F₄Li₂OV (Cc)
functional: r2SCAN+U
energy separation to the next valence band of the same spin: 0.00 eV
splitting between the highest spin-up and highest spin-down valence states: 2.27 eV

NiO₅Ti₂ (C2/c)
functional: r2SCAN+U
electron effective mass at 11° from the c axis: 1.5 m0
CB effective mass me* at 11° from the a* direction: 4.8 m0
electron effective mass along b: 5.2 m0

CSe₃Zr₃ (P2₁/m)
functional: DFT (r2SCAN)
formation energy from the elements: -1.4 eV/atom

Ca2Co2Rh2IrB4 (Fmmm)
functional: DFT (r2SCAN)
minimum cobalt–boron bond distance d_min: 2.05 Å
minimum rhodium–boron bond distance d_min: 2.09 Å
minimum iridium–boron bond distance d_min: 2.12 Å
minimum calcium–rhodium bond distance d_min: 3.01 Å

Tb2Co2Al (Immm)
functional: DFT (r2SCAN)
5d-projected electron count per Tb site in the occupied bands: 2.3
centroid of the occupied Tb 5d PDOS (EF = 0): -2.11 eV
3d-projected electron count per Co site in the occupied bands: 7.9
centroid of the occupied Co 3d PDOS (EF = 0): -1.92 eV
3p-projected electron count per Al site in the occupied bands: 2.4
centroid of the occupied Al 3p PDOS (EF = 0): -2.46 eV

AlLaYZn (F4̄3m)
functional: DFT (r2SCAN)
imaginary part of the interband dielectric function at 0.5 eV: 41
imaginary part of the interband dielectric function at 0.75 eV: 26
imaginary part of the interband dielectric function at 1 eV: 24
imaginary part of the interband dielectric function at 1.25 eV: 23
imaginary part of the interband dielectric function at 1.5 eV: 33
imaginary part of the interband dielectric function at 2 eV: 23

AuPdTi₄ (P4/mmm)
functional: DFT (r2SCAN)
shear modulus G: 54.4 GPa
E-modulus: 145 GPa
transverse contraction ratio: 0.34
ρ_calc: 8.31 g/cm3
bulk modulus −V(∂P/∂V): 147 GPa
elastic anisotropy (universal index): 2.4

GaS₄V₂ (Imm2)
functional: DFT (r2SCAN)
zz component of the Ga electric-field-gradient tensor in its principal axis system: -1.70 ×10²¹ V/m²
ηQ(Ga): 0.71
magnitude of CQ(Ga): 7.03 MHz
highest NQR transition frequency for Ga: 3.80 MHz
zz component of the V electric-field-gradient tensor in its principal axis system: -4.50 ×10²¹ V/m²
ηQ(V): 0.86

AgSiSr₂ (R3m)
functional: r2SCAN+rVV10
formation energy from the elements: -0.3 eV/atom

Ba₂Si₄Sr₃ (P2₁/c)
functional: DFT (r2SCAN)
ωp: 0.84 eV
root-mean-square Fermi velocity: 1.42 ×10⁵ m/s
ρ0λ product: 108 ×10⁻¹⁶ Ω m²
minimum plasma frequency: 0.70 eV
maximum plasma frequency: 1.05 eV
product of resistivity and electron mean free path along the most favourable axis: 74.0 ×10⁻¹⁶ Ω m²

N₇Np₂Th₂ (Fd3̄m)
functional: r2SCAN shifted to the HSE06 gap
589 nm absorption coefficient due to k-conserving transitions: 5.9 per μm
ideal solar cell efficiency for a 0.5 μm thick absorber with direct absorption only: 16.8 %

GaTi₄Zn₃ (Pmmm)
functional: DFT (r2SCAN)
average volume of titanium atoms by Bader partitioning: 12.1 Å^3
average volume of zinc atoms by Bader partitioning: 18.3 Å^3
average volume of gallium atoms by Bader partitioning: 20.2 Å^3

EuO₄Se (Cmcm)
functional: DFT (r2SCAN)
net magnetization: 1.2 μ_B/atom

Y3CoC4 (Immm)
functional: DFT (r2SCAN)
density of states at the Fermi level: 0.34 per eV per atom

O₅OsSr (Cc)
functional: DFT (r2SCAN)
energy spacing of the two uppermost valence bands: 0.01 eV

Pd₅Pt₄Rh (C2/m)
functional: DFT (r2SCAN)
Rh atomic magnetic moment μ(Rh): 1.21 μ_B